First-principles data

GGA-PBE run on MgSnZn2O4 (space group P-42m) finished: calculated VBM–CBM gap = 0.75 eV
PET-OMat-S (machine-learned potential) run on CrNiSb (space group P-62m) finished: E_form = 0.07 eV per atom